Computed values

Task: estimate the r2SCAN+rVV10 result for BaRhBi2 (Cmcm).
Answer: intensity reflection coefficient at 450 nm 39 %, intensity reflection coefficient at 550 nm 47 %, intensity reflection coefficient at 633 nm 48 % and intensity reflection coefficient at 650 nm 49 %

Task: estimate the r2SCAN result for Sc3PdO (Cmcm).
Answer: intensity reflection coefficient at 450 nm 34 %, intensity reflection coefficient at 550 nm 49 %, intensity reflection coefficient at 633 nm 59 % and intensity reflection coefficient at 650 nm 58 %

Q: What does r2SCAN give for YTi4N6 (Cmcm)?
A: The intensity reflection coefficient at 450 nm is 40 %, the intensity reflection coefficient at 550 nm is 32 %, the intensity reflection coefficient at 633 nm is 28 % and the intensity reflection coefficient at 650 nm is 27 %.

Q: What does r2SCAN give for Ba2MgAg4Ge3 (P-4m2)?
A: The intensity reflection coefficient at 450 nm is 41 %, the intensity reflection coefficient at 550 nm is 52 %, the intensity reflection coefficient at 633 nm is 56 % and the intensity reflection coefficient at 650 nm is 57 %.

Task: estimate the r2SCAN result for Zr7Ir3 (P63mc).
Answer: intensity reflection coefficient at 450 nm 50 %, intensity reflection coefficient at 550 nm 55 %, intensity reflection coefficient at 633 nm 59 % and intensity reflection coefficient at 650 nm 59 %

Task: estimate the r2SCAN+rVV10 result for Ba2AuAt (R-3m).
Answer: intensity reflection coefficient at 450 nm 8 %, intensity reflection coefficient at 550 nm 27 %, intensity reflection coefficient at 633 nm 27 % and intensity reflection coefficient at 650 nm 27 %

Q: What does r2SCAN give for Ca2Pt3AgZn4 (P-4m2)?
A: The intensity reflection coefficient at 450 nm is 55 %, the intensity reflection coefficient at 550 nm is 66 %, the intensity reflection coefficient at 633 nm is 64 % and the intensity reflection coefficient at 650 nm is 64 %.

Q: What does r2SCAN give for Ti6C5F (C2/m)?
A: The intensity reflection coefficient at 450 nm is 42 %, the intensity reflection coefficient at 550 nm is 37 %, the intensity reflection coefficient at 633 nm is 38 % and the intensity reflection coefficient at 650 nm is 38 %.

Q: What does r2SCAN give for ordered Ta0.2Nb0.8Ir (P4/mmm)?
A: The intensity reflection coefficient at 450 nm is 60 %, the intensity reflection coefficient at 550 nm is 56 %, the intensity reflection coefficient at 633 nm is 50 % and the intensity reflection coefficient at 650 nm is 49 %.

Q: What does r2SCAN give for half-Heusler MnPtSn (F-43m)?
A: The intensity reflection coefficient at 450 nm is 40 %, the intensity reflection coefficient at 550 nm is 33 %, the intensity reflection coefficient at 633 nm is 30 % and the intensity reflection coefficient at 650 nm is 40 %.

Task: estimate the r2SCAN result for Ti2PdGe2 (C2/m).
Answer: intensity reflection coefficient at 450 nm 46 %, intensity reflection coefficient at 550 nm 49 %, intensity reflection coefficient at 633 nm 52 % and intensity reflection coefficient at 650 nm 53 %

Task: estimate the r2SCAN result for SrLaPd2As2 (P-3m1).
Answer: intensity reflection coefficient at 450 nm 31 %, intensity reflection coefficient at 550 nm 37 %, intensity reflection coefficient at 633 nm 38 % and intensity reflection coefficient at 650 nm 40 %

Task: estimate the r2SCAN result for Sr2Pt8As (Amm2).
Answer: intensity reflection coefficient at 450 nm 55 %, intensity reflection coefficient at 550 nm 60 %, intensity reflection coefficient at 633 nm 63 % and intensity reflection coefficient at 650 nm 63 %

Q: What does r2SCAN give for La2IrCu3Sn4 (P-4m2)?
A: The intensity reflection coefficient at 450 nm is 45 %, the intensity reflection coefficient at 550 nm is 54 %, the intensity reflection coefficient at 633 nm is 55 % and the intensity reflection coefficient at 650 nm is 55 %.

Q: What does r2SCAN+rVV10 give for CsHgTe2 (Cccm)?
A: The intensity reflection coefficient at 450 nm is 25 %, the intensity reflection coefficient at 550 nm is 30 %, the intensity reflection coefficient at 633 nm is 26 % and the intensity reflection coefficient at 650 nm is 26 %.

Q: What does r2SCAN give for Mg4Pd5Bi4 (R3m)?
A: The intensity reflection coefficient at 450 nm is 49 %, the intensity reflection coefficient at 550 nm is 38 %, the intensity reflection coefficient at 633 nm is 34 % and the intensity reflection coefficient at 650 nm is 35 %.